According to LAK with a full core hole on r2SCAN geometries, an O atom (neighbours Ga at 1.84 Å (which has 5 O), In at 2.06 Å (7 O), In at 2.13 Å (6 O)) in amorphous In-Ga oxide (In:Ga = 2:1) (defect-free, quenched sample 2, 1 eV broadening, energy scale calibrated to ZnO's measured peak) (remark: such values missed their lab check; a learned potential made the glass) has a position of the 5th of 5 absorption peaks at the O K edge of 543.6 eV. According to LAK with a full core hole on r2SCAN geometries, an O atom (neighbours Zn at 1.96 Å (which has 4 O), Zn at 1.98 Å (4 O), Zn at 2.13 Å (4 O), In at 2.17 Å (5 O); 2.84 Å from the defect) at an O vacancy (charge 0; the missing O was bonded to 4 Zn; nearest metals Zn at 1.7 Å, Zn at 1.9 Å, Zn at 2.1 Å, Zn at 2.8 Å and Zn at 2.9 Å) in amorphous ternary oxide containing indium and zinc in a mole ratio of 1 to 5 (smeared by 1 eV, energy axis anchored to the peak position measured for ZnO) (remark: such values missed their lab check; a learned potential made the glass; it may ionize in a larger cell) has a position of the 5th of 5 absorption peaks at the O K edge of 547.2 eV. At the r2SCAN with half a core hole level, an O atom (neighbours Ga at 2.07 Å (which has 4 O), In at 2.16 Å (4 O), In at 2.18 Å (5 O), Zn at 2.18 Å (5 O); 2.15 Å from the defect) at an O vacancy (charge 0; the missing O was bonded to 2 In and 1 Ga; nearest metals In at 1.6 Å, Ga at 1.7 Å, In at 2.4 Å, Zn at 3.3 Å and In at 3.6 Å) in a-InGaZnO (In:Ga:Zn = 5:1:6) (smeared by 1 eV, energy axis anchored to the peak position measured for ZnO) (remark: such values missed their lab check; a learned potential made the glass; it may ionize in a larger cell) shows a position of the 5th of 5 absorption peaks at the O K edge of 545.9 eV. According to LAK with a full core hole on r2SCAN geometries, an O atom (neighbours Ga at 1.88 Å (which has 4 O), Zn at 1.99 Å (4 O), Zn at 2.08 Å (5 O), Zn at 2.20 Å (4 O); 2.79 Å from the defect) at an O vacancy (charge 0; the missing O was bonded to 2 In and 2 Zn; nearest metals Zn at 1.4 Å, In at 1.8 Å, Zn at 2.3 Å, In at 3.1 Å and Zn at 3.2 Å) in a-InGaZnO (In:Ga:Zn = 1:3:2) (smeared by 1 eV, energy axis anchored to the peak position measured for ZnO) (remark: such values missed their lab check; a learned potential made the glass) has a position of the 5th of 5 absorption peaks at the O K edge of 547.4 eV. At the LAK with a full core hole on r2SCAN geometries level, an O atom (neighbours Ga at 1.91 Å (which has 4 O), Zn at 2.00 Å (4 O), Zn at 2.11 Å (4 O), In at 2.17 Å (4 O)) in amorphous In-Ga-Zn oxide (In:Ga:Zn = 2:1:3) (defect-free, quenched sample 3, 1 eV broadening, energy scale calibrated to ZnO's measured peak) (remark: such values missed their lab check; a learned potential made the glass) shows a position of the 5th of 5 absorption peaks at the O K edge of 547.1 eV. At the LAK with a full core hole on r2SCAN geometries level, an O atom (neighbours In at 2.10 Å (which has 6 O), In at 2.19 Å (6 O), In at 2.29 Å (6 O), In at 2.39 Å (6 O)) in amorphous In-Zn oxide (In:Zn = 5:1) (defect-free, quenched sample 6, 1 eV broadening, energy scale calibrated to ZnO's measured peak) (remark: such values missed their lab check; a learned potential made the glass) shows a position of the 5th of 5 absorption peaks at the O K edge of 544.1 eV.